According to HSE06, NaLiAl₂S₄ (sodium lithium aluminum sulfide) (Pc, monoclinic) has a calculated band gap of 4.95 eV.
According to r2SCAN, MnRhBi intermetallic (F-43m, cubic) has a volume of 20.4 Å³ per atom.
At the PBE level, Co9Cl (I4/mmm) shows a largest atomic moment of 1.82 μB, a magnetisation of 1.35 T, a size of the spin polarisation at Fermi level of 71 % and a lead of parallel spins over the best other order of 66 meV per magnetic atom.
According to r2SCAN, GdC₄ (gadolinium carbide) (P2₁/c, monoclinic) has a largest atomic moment of 6.91 μB, a magnetisation of 0.00 T, a size of the spin polarisation at Fermi level of 0.0 % and a lead of parallel spins over the best other order of -24 meV per magnetic atom.
According to r2SCAN, CsCl₃ (cesium chloride) (P4/mmm, tetragonal) has a formation energy of -1.20 eV per atom.
According to r²SCAN+rVV10, NaVF₃ (sodium vanadium fluoride) (Fdd2, orthorhombic) has a net magnetic moment of 0.00 μB per atom.
According to r²SCAN+U+rVV10, TiTeCl₂ (C2/m, monoclinic) has a net magnetic moment of 0.00 μB per atom.
According to r²SCAN+U, Li3Mn2NbO6 (C2/m) has a net magnetic moment of 0.00 μB per atom.
According to r2SCAN, La₄Y₇Mg₇Cu₂ intermetallic (P4mm, tetragonal) (nonmagnetic calculation) has a density of 4.39 g/cm³, a cohesive energy of 3.32 eV/atom and a states at Fermi level of 1.09 per eV per atom.
According to HSE06, lead chloride iodide (P4/nmm, tetragonal) has a calculated band gap of 3.48 eV.
According to r2SCAN, SrMnP₂ (strontium manganese phosphide) (Amm2, orthorhombic) has a density of 3.94 g/cm³ and a cohesive energy of 3.93 eV/atom.
At the r²SCAN+rVV10 level, Sn₂Cs₂IBr₅ (P4/mbm, tetragonal) shows a density of 4.38 g/cm³, an energy above competing phases of 5 meV/atom and a cohesive energy of 3.04 eV/atom.
According to r²SCAN+U, MnNaSbO₄ (P4/nmm, tetragonal) has a formation energy of -1.76 eV per atom.
According to r²SCAN+U, AgMnCl4 (R-3) has a formation energy of -1.02 eV per atom.
At the PBE level, Na₅GaSe₄ (sodium gallium selenide) (P2₁/m, monoclinic) shows a density of 3.17 g/cm³, an energy above competing phases of -4 meV/atom and a cohesive energy of 2.86 eV/atom.
At the r2SCAN level, YSc2B6 (P6/mmm) shows a net magnetic moment of 0.00 μB per atom.
According to r²SCAN+rVV10, Mn₃Sb₂ (manganese antimonide) (P4₂/mcm, tetragonal) has a volume of 24.4 Å³ per atom.
At the r2SCAN level, zinc chloride (Pnnm, orthorhombic) shows a formation energy of -1.30 eV per atom. Experiment gives ZnCl2 (phase not stated) a formation enthalpy of -416 kJ/mol (298 K).
According to PBE, Ce2PdIn8 (P4/mmm) has a volume of 25.2 Å³ per atom.
According to r²SCAN+rVV10, rubidium hexafluoroplumbate (P-3m1, trigonal) has a volume of 16.9 Å³ per atom.
According to r2SCAN, CsNaSn2 (P21/c) (no spin) has a calculated least direct gap of 1.21 eV.
At the r2SCAN level, MnInSn (P4/nmm) shows a volume of 22.1 Å³ per atom.
According to PBE, Gd₂CSe (P6₃mc, hexagonal) has a density of 8.03 g/cm³ and a cohesive energy of 5.54 eV/atom.
At the r²SCAN+rVV10 level, FeCrO2(OH)2 (Pm) shows a net magnetic moment of 0.25 μB per atom.